Calculated properties

r2SCAN+rVV10, with faces that a learned potential relaxed and DFT didn't run on černýite (Cu2CdSnS4), face: (1 0 1) finished: formation energy of a 5 nm particle, from slabs that a learned potential relaxed and DFT didn't = -0.420 eV per atom